According to r2SCAN+U, Mn<sub>5</sub>VO<sub>8</sub> (#12) has a formation energy of -2.15 eV/atom.
At the r2SCAN level, Ba<sub>2</sub>PN<sub>3</sub> (#2) shows a formation energy of -1.11 eV/atom.
According to r2SCAN, Ag4MnSb2S6 (P21/c) has a formation energy of -0.35 eV/atom.
At the r2SCAN level, ErZnGa (P63mc) shows a formation energy of -0.67 eV/atom.
At the r2SCAN level, Zn<sub>2</sub>NF (#33) shows a formation energy of -1.01 eV/atom.
According to r2SCAN+U, Ni<sub>3</sub>Fe<sub>4</sub>(PO<sub>4</sub>)<sub>6</sub> (#2) has a formation energy of -2.13 eV/atom.
According to r2SCAN, CuUO<sub>4</sub> (#14) has a formation energy of -2.41 eV/atom.
According to r2SCAN+U, Al<sub>2</sub>Ti<sub>7</sub>O<sub>15</sub> (#12) has a formation energy of -3.25 eV/atom.
According to r2SCAN, MgAlO(PO<sub>4</sub>) (#14) has a formation energy of -2.95 eV/atom. In the lab, MgAlO(PO4) (phase not stated) shows a formation enthalpy of -2394 kJ/mol.
At the r2SCAN level, Ag<sub>6</sub>IrF<sub>12</sub> (#148) shows a formation energy of -1.38 eV/atom.
At the r2SCAN level, L12 TiAl3 (Pm-3m) shows a formation energy of -0.41 eV/atom. Experimentally, TiAl3 (γ, I4/mmm) has a formation enthalpy of -142.3 kJ/mol.
According to r2SCAN, Sr<sub>4</sub>MgRe<sub>2</sub>O<sub>12</sub> (#166) has a formation energy of -2.66 eV/atom.
According to r2SCAN, Ba<sub>4</sub>CaCu<sub>2</sub>O<sub>6</sub>(CO<sub>3</sub>) (#38) (remark: Its Cu is formally divalent, but has no moment here. Opposed spins weren't tried, and may lie lower and have a far wider gap, so this state and its values may be false) has a formation energy of -2.31 eV/atom.
According to r2SCAN, ScTi<sub>2</sub>N<sub>2</sub> (#71) has a formation energy of -1.70 eV/atom.
At the r2SCAN+rVV10 level, InGaTe<sub>3</sub> (#9) shows a formation energy of -0.40 eV/atom.
According to r2SCAN, Li<sub>3</sub>GaN<sub>2</sub> (#206) has a formation energy of -0.66 eV/atom.